According to r2SCAN+rVV10, C12H11AgF3N3O3S2 (P-1) has a mean Bader basin volume (Ag) of 21.6 Å³, a mean Bader basin volume (C) of 9.3 Å³, a mean Bader basin volume (O) of 17.3 Å³, a mean Bader basin volume (N) of 13.8 Å³, a mean Bader basin volume (H) of 5.9 Å³ and a mean Bader basin volume (S) of 13.5 Å³.
At the r2SCAN+rVV10 level, AlGeSe (R-3m) shows a mean Bader basin volume (Al) of 7.8 Å³, a mean Bader basin volume (Ge) of 25.9 Å³ and a mean Bader basin volume (Se) of 38.9 Å³.
According to r2SCAN+rVV10, Li2Nb4O11 (C2/m) has a mean Bader basin volume (Li) of 4.0 Å³, a mean Bader basin volume (Nb) of 9.8 Å³ and a mean Bader basin volume (O) of 15.9 Å³.
According to DFT (r2SCAN), MgThSe3 (Cmcm) has a mean Bader basin volume (Mg) of 6.1 Å³, a mean Bader basin volume (Th) of 21.4 Å³ and a mean Bader basin volume (Se) of 31.7 Å³.
According to DFT (r2SCAN), Cs3Mn2H9 (P63/mmc) has a mean Bader basin volume (Cs) of 40.4 Å³, a mean Bader basin volume (Mn) of 12.2 Å³ and a mean Bader basin volume (H) of 12.9 Å³.
At the DFT (r2SCAN) level, La2CoAgN (P4/mmm) shows a mean Bader basin volume (La) of 22.4 Å³, a mean Bader basin volume (Co) of 17.6 Å³, a mean Bader basin volume (Ag) of 28.4 Å³ and a mean Bader basin volume (N) of 12.7 Å³.
According to r2SCAN+rVV10, ZrSbS4 (C2/m) has a mean Bader basin volume (Zr) of 12.5 Å³, a mean Bader basin volume (Sb) of 16.8 Å³ and a mean Bader basin volume (S) of 27.8 Å³.
According to r2SCAN+rVV10, Ba2SrSbN (P4/mmm) has a mean Bader basin volume (Ba) of 28.3 Å³, a mean Bader basin volume (Sr) of 21.5 Å³, a mean Bader basin volume (Sb) of 57.9 Å³ and a mean Bader basin volume (N) of 20.1 Å³.